Calculated properties

Calculations on orthorhombic NiSb2 (101)/cubic AlSb (110) with r²SCAN+rVV10 (remark: this method failed a lab check: work of separation) yield an ideal work of separation (W_sep) of 0.970 J/m^2.
With r²SCAN+rVV10, we obtain for tetragonal Cu2CdSnS4 (001)/cubic CaF2 (110) an ideal work of separation (W_sep) of 0.446 J/m^2, a closest atomic contact across the interface of 2.14 Å and an interface dipole barrier of 1.18 eV.
With r²SCAN+rVV10, we obtain for hexagonal AlN (0001)B/cubic BP (111)A, lattice match 3 an ideal work of separation (W_sep) of 4.16 J/m^2, a closest atomic contact across the interface of 1.63 Å and an interface dipole barrier of -2.34 eV.
Calculations on cubic BaO (100)/orthorhombic RbO (011), lattice match 2 with r²SCAN+rVV10 yield an ideal work of separation (W_sep) of 0.242 J/m^2, a closest atomic contact across the interface of 3.03 Å and an interface dipole barrier of 0.561 eV.
Calculations on P-3m1 HfS2(0001) on C2221 Y3TaO7(110) with r²SCAN+rVV10 yield an ideal work of separation (W_sep) of 0.855 J/m^2, a closest atomic contact across the interface of 1.99 Å and an interface dipole barrier of 0.592 eV.
With r²SCAN+rVV10, we obtain for Fm-3m HgF2(100) on I4/mmm Sr2TiO4(001) an ideal work of separation (W_sep) of 1.47 J/m^2, a closest atomic contact across the interface of 2.21 Å and an interface dipole barrier of 4.68 eV.
With r²SCAN+rVV10, we obtain for bilayer BaPSe3 (remark: this method failed a lab check: work of separation) a work of adhesion (Wad) of 0.332 J/m^2.
With r²SCAN+rVV10, we obtain for the Ta (110)/YTaO4 (010) interface (remark: this method failed a lab check: a work of adhesion's change between two substrates) a separation work of 1.72 J/m^2, an adhesion work (no more than twice the surface energy of the metal) of 1.72 J/m^2 and an equilibrium contact angle of 113 degrees.
Calculations on F-43m CdSe(110) on Fd-3m ZnGa2O4(110) with r²SCAN+rVV10 yield an ideal work of separation (W_sep) of 0.934 J/m^2, a closest atomic contact across the interface of 2.29 Å and an interface dipole barrier of -0.274 eV.
With r²SCAN+rVV10, we obtain for cubic Pd (100)/cubic NdTe (100) an ideal work of separation (W_sep) of 2.86 J/m^2, a closest atomic contact across the interface of 2.53 Å and a Φ(Pd) − Φ(NdTe) of 2.09 eV.
Calculations on tetragonal MgF2 (110)/cubic ZnS (110) with r²SCAN+rVV10 yield an ideal work of separation (W_sep) of 0.305 J/m^2, a closest atomic contact across the interface of 2.13 Å and an interface dipole barrier of -0.277 eV.
With r²SCAN+rVV10, we obtain for hexagonal BeO (0001)A/rhombohedral LaAlO3 (10-11), lattice match 2 an ideal work of separation (W_sep) of 2.73 J/m^2, a closest atomic contact across the interface of 1.49 Å and an interface dipole barrier of -1.02 eV.
Calculations on cubic PrCd (100)/cubic NaCl (100), lattice match 2 with r²SCAN+rVV10 (remark: this method failed a lab check: work of separation) yield an ideal work of separation (W_sep) of 0.341 J/m^2.
With r²SCAN+rVV10, we obtain for cubic TaN (100)/orthorhombic GdGaO3 (001) (remark: this method failed a lab check: work of separation) an ideal work of separation (W_sep) of 2.35 J/m^2.
Calculations on hexagonal Mg (10-10)/cubic Nb3Te (100) with r²SCAN+rVV10 yield an ideal work of separation (W_sep) of 2.30 J/m^2, a closest atomic contact across the interface of 2.78 Å and a Φ(Mg) − Φ(Nb3Te) of -0.219 eV.
With r²SCAN+rVV10, we obtain for orthorhombic CaSnO3 (001)/tetragonal Ga2AsP (112) [zincblende (110)], lattice match 4 an ideal work of separation (W_sep) of 1.35 J/m^2, a closest atomic contact across the interface of 1.96 Å and an interface dipole barrier of -1.13 eV.
With r²SCAN+rVV10, we obtain for cubic LiF (100)/tetragonal AlInAs2 (112) [zincblende (110)] an ideal work of separation (W_sep) of 0.351 J/m^2, a closest atomic contact across the interface of 1.80 Å and an interface dipole barrier of -1.99 eV.
Calculations on cubic LiF (100)/orthorhombic PrScO3 (100) with r²SCAN+rVV10 yield an ideal work of separation (W_sep) of 0.611 J/m^2, a closest atomic contact across the interface of 1.88 Å and an interface dipole barrier of -0.863 eV.
With r²SCAN+rVV10, we obtain for hexagonal NbSe2 (0001)/cubic Rh (110), lattice match 3 an ideal work of separation (W_sep) of 2.04 J/m^2, a closest atomic contact across the interface of 2.36 Å and a Φ(NbSe2) − Φ(Rh) of 1.19 eV.
With r²SCAN+rVV10, we obtain for F-43m InP(110) on F-43m CdSe(110) an ideal work of separation (W_sep) of 1.25 J/m^2, a closest atomic contact across the interface of 2.53 Å and an interface dipole barrier of -0.115 eV.
Calculations on cubic PbSe (111)/hexagonal MgTe (10-10) with r²SCAN+rVV10 yield an ideal work of separation (W_sep) of 0.603 J/m^2, a closest atomic contact across the interface of 2.65 Å and an interface dipole barrier of -1.13 eV.
Calculations on cubic RbF (100)/orthorhombic RbO (001) with r²SCAN+rVV10 yield an ideal work of separation (W_sep) of 0.207 J/m^2, a closest atomic contact across the interface of 2.76 Å and an interface dipole barrier of -0.589 eV.
With r²SCAN+rVV10, we obtain for cubic ZnSe (110)/rhombohedral CsICl2 (01-12) an ideal work of separation (W_sep) of 0.357 J/m^2, a closest atomic contact across the interface of 2.53 Å and an interface dipole barrier of 0.706 eV.
Calculations on tetragonal In (110)/hexagonal GaN (11-20), lattice match 2 with r²SCAN+rVV10 (remark: this method failed a lab check: work of separation) yield an ideal work of separation (W_sep) of 1.31 J/m^2.